Simulation summary

| formula | case | theory | remark | result |
|---|---|---|---|---|
| a-InGaZnO (In:Ga:Zn = 3:1:2) | H atom (neighbours Zn at 1.90 Å (which has 4 O), In at 2.08 Å (5 O), In at 2.44 Å (5 O); nearest O at 2.27 and 2.30 Å) with the most spin in its sphere at interstitial H (charge 0; as H on metal; nearest metals Zn at 1.9 Å, In at 2.1 Å, In at 2.4 Å, Zn at 2.8 Å and In at 3.3 Å) | LAK on r²SCAN geometries | a learned potential made the glass; the structure isn't a minimum in HSE06; this form is never the stable one in HSE06 | net s spin on the atom (in its PAW sphere) 0.192 electrons |
| amorphous InGaZnO4 (cooled at 270 K/ps) | Zn atom (neighbours O at 1.82, 1.90 and 2.18 Å; nearest metal Ga at 2.75 Å; 1.68 Å from the defect) at an O vacancy (charge +1; the missing O was bonded to 1 In, 1 Ga and 1 Zn; nearest metals Zn at 1.7 Å, Ga at 2.1 Å, In at 2.5 Å, Ga at 3.2 Å and Ga at 3.5 Å) | HSE06 on r²SCAN geometries | a learned potential made the glass; this form is never the stable one in HSE06 | net s spin on the atom (in its PAW sphere) 0.028 electrons; net p spin on the atom (in its PAW sphere) 0.045 electrons; net d spin on the atom (in its PAW sphere) 0.016 electrons |
| amorphous In-Ga-Zn oxide (In:Ga:Zn = 1:3:6) | In atom (neighbours O at 2.06, 2.14, 2.16, 2.18 and 2.25 Å; nearest metal Zn at 3.04 Å; 5.19 Å from the defect) at an O vacancy holding one H (charge 0; as H on metal; the missing O was bonded to 1 Ga and 3 Zn; nearest metals Zn at 1.6 Å, Zn at 1.7 Å, Zn at 1.8 Å, Zn at 3.5 Å and Zn at 3.5 Å) | r²SCAN | a learned potential made the glass; this form is never the stable one in HSE06 | net s spin on the atom (in its PAW sphere) 0.002 electrons; net p spin on the atom (in its PAW sphere) 0.001 electrons; net d spin on the atom (in its PAW sphere) 0.001 electrons |
| amorphous gallium-zinc oxide (1:2 Ga:Zn) | Zn atom (neighbours O at 1.90, 1.97, 2.01 and 2.07 Å; nearest metal Ga at 2.74 Å; 2.32 Å from the defect) at interstitial H (charge 0; as H on metal; nearest metals Zn at 1.8 Å, Zn at 2.3 Å, Zn at 2.4 Å, Ga at 2.7 Å and Ga at 2.8 Å) | LAK on r²SCAN geometries | a learned potential made the glass; the structure isn't a minimum in HSE06; this form is never the stable one in HSE06 | net s spin on the atom (in its PAW sphere) -0.003 electrons; net p spin on the atom (in its PAW sphere) -0.002 electrons; net d spin on the atom (in its PAW sphere) 0.007 electrons |